[PBEsol on r²SCAN geometries] amorphous SiO2 surface with a free OH density of 1.4 nm⁻², one impact of a neutral 25 eV Xe atom, normal incidence, impact line 0.34 Å from an O atom 0.6 Å below the top and 1.46 Å from a Si atom 1.2 Å below the top, slab at 0 K, at peak force on the projectile (remark: not checked against measurements; one trajectory, not a mean; a learned potential made the glass): potential energy U, with U = 0 for the slab at rest and the projectile infinitely far away = 4.68 eV
[r²SCAN] 4H-SiC [P63mc], Mg on Si's site next to interstitial C, 4H polytype, charge -2, on the Si site with 4 C at 1.88 to 1.89 Å and the C site with 4 Si at 1.88 to 1.90 Å: QTAIM charge of a single C atom 1.1 Å away from the defect centre = -1.39 e, QTAIM charge of a single C atom 1.4 Å away from the defect centre = -1.52 e, QTAIM charge of a single C atom 2.3 Å away from the defect centre = -2.72 e, QTAIM charge of a single Si atom 2.4 Å away from the defect centre = 2.80 e, QTAIM charge of a single Si atom 2.5 Å away from the defect centre = 2.74 e, QTAIM charge of a single C atom 2.6 Å away from the defect centre = -2.76 e
[r²SCAN] Ti2AlC [P63/mmc], Ar trapped at a vacancy of Al, Ar next to 6 Ti and 6 Al: minimum Ar-Ti distance = 2.63 angstrom, minimum Ar-Al distance = 3.30 angstrom, Ar–vacancy distance (vacancy on the nearest ideal Al site) = 0.42 angstrom
[r²SCAN] Ru [Fm-3m, #225], under [221] uniaxial tensile stress (remark: past the first instability in r2SCAN): elastic strain energy per atom under a tensile strain of 5% = 51.5 meV atom⁻¹, elastic strain energy per atom under a tensile strain of 7.5% = 108.4 meV atom⁻¹, elastic strain energy per atom under a tensile strain of 10% = 180.1 meV atom⁻¹, elastic strain energy per atom under a tensile strain of 12.5% = 261.8 meV atom⁻¹, elastic strain energy per atom under a tensile strain of 15% = 348.1 meV atom⁻¹, elastic strain energy per atom under a tensile strain of 16.2% = 390.7 meV atom⁻¹
[HSE06 on r²SCAN geometries] amorphous gallium-zinc oxide (1:1 Ga:Zn), O atom (bonded to 1 Ga and 3 Zn; 3.63 Å from the defect) at an O vacancy holding one H (charge -1; as H on metal; the missing O was bonded to 2 Ga and 2 Zn; nearest metals Ga at 1.1 Å, Ga at 1.7 Å, Zn at 2.3 Å, Zn at 2.4 Å and Zn at 3.5 Å) (remark: such values missed their lab check; a learned potential made the glass; metals trap two of the electrons; the sign means little, as η is near 1): C_Q(¹⁷O) = -2.48 MHz
[r²SCAN] amorphous indium-zinc oxide (1:5 In:Zn), O atom (bonded to 3 Zn; 2.81 Å from the defect) at an O vacancy holding one H (charge +1; as H on metal; the missing O was bonded to 4 Zn; nearest metals Zn at 1.9 Å, Zn at 2.0 Å, Zn at 2.1 Å, Zn at 2.1 Å and Zn at 3.5 Å) (remark: such values missed their lab check; a learned potential made the glass): C_Q(¹⁷O) = 4.52 MHz, quadrupole asymmetry parameter η = 0.41
[r²SCAN] m-HfO2, N–vacancy complex (NO–VO), O sites: CN = 3 to Hf, d_avg = 2.08 Å, and CN = 3 to Hf, d_avg = 2.08 Å, M = 1 μB (q = +2), 0 μB (q = +1), metastable at q = +1 (remark: one charge is never the lowest (negative U); such energies were too low in their lab check): E_em^vert (e⁻ capture, initial q = +2) = 2.33 eV, vertical photoionization energy for electron emission from charge state +1 = 4.51 eV
[LAK on r²SCAN geometries] amorphous Ga-Zn oxide (Ga:Zn = 5:1), Zn atom (bonded to 4 O; 3.93 Å from the defect) at an O vacancy (charge 0; the missing O was bonded to 3 Ga; nearest metals Ga at 1.5 Å, Ga at 1.6 Å, Ga at 2.1 Å, Ga at 3.6 Å and Ga at 3.7 Å) (remark: such values missed their lab check; a learned potential made the glass): ⁶⁷Zn quadrupole coupling constant (C_Q) = 44.4 MHz
[r²SCAN on HSE06 geometries] monoclinic ZrO2 [P21/c, #14], Mo at the Zr position (MoZr), charge -1, spin 3/2, about C1 symmetry, nucleus: O with 3 Zr at 2.09 to 2.16 Å, 2.73 Å from the atom with the most spin: e²qQ/h for ¹⁷O = 1.50 MHz, integrated spin magnetization in the atom's Voronoi volume = 0.047 electrons
[r²SCAN+rVV10] amorphous Al3O3N, reaction Al-N + NH3 → Al-NH2 + H-N of one molecule with one Al-N bond, at one 2.04 Å bond picked for a low transition state, with the attacked Al bonded to 1 O and 3 N, and the leaving N to 4 Al at angles of 107°, 110° and 112° to the bond (remark: this method missed its lab check on reaction energies; a learned potential made the glass; other bonds change too; the search is unsure in glasses with a metal): ΔG_r (T = 25 °C, p_i = 1 bar for every gas) = 0.76 eV, ΔG_r (T = 400 °C, p_i = 1 bar for every gas) = 1.47 eV, ΔG_r (T = 900 °C, p_i = 1 bar for every gas) = 2.37 eV
[HSE06 on r²SCAN geometries] amorphous oxide with a metal composition of In:Ga:Zn = 1:1:2, O atom (bonded to 1 In, 1 Ga and 2 Zn; 3.86 Å from the defect) at interstitial H (charge -1; as a hydroxyl; nearest metals Ga at 2.3 Å, Ga at 2.4 Å, In at 2.8 Å, In at 2.8 Å and Zn at 2.9 Å) (remark: such values missed their lab check; a learned potential made the glass; it may ionize in a larger cell; metals trap two of the electrons, and in HSE06 such forms are almost never as stable as charge +1; includes a lasting rearrangement of the glass): C_Q(¹⁷O) = 3.08 MHz
[PBE0-D3(BJ)//ωB97X-D3(BJ)] reactant complex of the gas-phase reaction Hf(MeCp)2(CH3)2 + SiF(OH)(OSiH3)2 → Hf(OSiF(OSiH3)2)(MeCp)(CH3)2 + MeCpH, singlet; second reactant: a molecular model of a silanol beside a fluoride; surface modeled: silica; MeCpH: 1-methylcyclopentadiene (remark: not checked against measurements): ΔH(298 K) relative to separated reactants = -34.2 kJ/mol